Computed values

crystal; space group; system; method; remark; result; experimental value
Zn-doped GaSb (10^18.77 cm⁻³) grown at 520 °C with an anion share of 0.5; -; -; HSE (33% exact exchange) defect energies in mass action; -; "log₁₀ of the valence-band hole concentration in cm⁻³ 18.77; common logarithm of the solubility per cubic centimeter 20.37; supersaturation Δμ -0.654 eV"; -
Sc4C2PI; R-3m, rhombohedral; -; DFT-r2SCAN; -; cell volume per atom 17.5 Å³/atom; -
LiAuO2; C2/m, monoclinic; -; r2SCAN+rVV10; -; formation energy from the elements -0.96 eV per atom; -
inverse spinel Mg2SnO4; Imma, orthorhombic; ion: Mg, by: vacancy; the learned potential PET-MAD (on structures that it relaxed and DFT didn't); -; "magnesium vacancy migration energy E_m (machine-learning interatomic potential) 0.51 eV; Mg vacancy migration barrier for 3D diffusion (machine-learning potential) 0.93 eV"; -
Cu: the Cu(111) surface with 3 O added, structure d30a51; -; -; our DFT code (PBEsol); -; total energy change from the initial state 0.67 eV; -
V4ZnGe2Si; I4/mcm; -; DFT-r2SCAN; -; formation energy from the elements -0.38 eV per atom; -
Pt3Sn/Ru/Pt(111) (ε = −2%, T = 100 °C); -; -; RPBE harmonic vibrations; -; C–O stretch frequency of on-top CO 2056 1/cm; -
hexagonal BN; -; (0001) surface; DD-RSH-CAM, with the vacuum from r2SCAN+rVV10; -; "EA (DD-RSH-CAM) 0.44 eV; DD-RSH-CAM ionization potential of the most stable surface 7.24 eV"; BN (cubic, F-43m): electron affinity = -0.3 eV
AgHg; P-3m1, trigonal; -; DFT-r2SCAN; -; "density ρ 12.32 g/cc; energy of cohesion 1.60 eV per atom; density of states at the Fermi level 0.229 per eV per atom"; -
Ra3Pd8; R3m; -; DFT-r2SCAN; the magnetic order is undecided; net magnetic moment μ 0.00 μ_B/atom; -
CsTl2InCl4; I4mm; -; r2SCAN+rVV10; -; cell volume per atom 29.9 Å³/atom; -
BaAgP; P63/mmc, hexagonal; (0001) surface; DFT-PBE; -; specific surface energy 0.70 J/m2; -
La2CdSe4; P2/c, monoclinic; (010) surface; r2SCAN+rVV10; -; specific surface energy 0.22 J/m2; -
LuIr2B2; Fddd, orthorhombic; (111) surface; RPBE; -; carbon adsorption energy calculated with the RPBE functional 2.35 eV; -
Cs8Sb2O9; P-1, triclinic; -; DFT-r2SCAN; -; energy above the convex hull of competing phases 13 meV per atom; -
cation-first AlAs/GaAs interface with GaAs under +0.5% strain; -; -; our DFT code (r2SCAN); positive if it keeps its carrier in the second material; "valence band edge offset 0.466 eV; conduction-band discontinuity ΔE_C 0.414 eV"; -
N-doped SiC (1×10¹⁵ cm⁻³) under +0.2% strain; -; -; VASP (r2SCAN); -; "E_b 45.6 meV; RMS radius 2.87 nm"; -
CaSiN2; Pna21, orthorhombic; -; DFT-r2SCAN; -; net magnetic moment μ 0.00 μ_B/atom; -
A-type CoSi2/Si with B on 2/3 of the sites in plane 2 at a doping level of 3 × 10²⁰/cm³; -; -; DFT-PBE; -; interfacial work of separation 2.75 J/m2; -
Cs3BeF5; I4/mcm, tetragonal; -; DFT-HSE06; -; theoretical VBM–CBM gap 8.04 eV; -
PrMg; Pm-3m; -; DFT-r2SCAN; -; formation energy from the elements -0.13 eV per atom; formation enthalpy = -34.3 kJ/mol
K8(O2)(PO4)2; C2/m, monoclinic; -; DFT-r2SCAN; -; "hole self-trapping energy 1.44 eV; position of the hole polaron level relative to the valence band edge 2.88 eV"; -
YVSi; P4/nmm, tetragonal; -; DFT-r2SCAN; -; cell volume per atom 19.0 Å³/atom; -
TlInCl6; C2, monoclinic; -; r2SCAN+rVV10; -; cell volume per atom 27.0 Å³/atom; -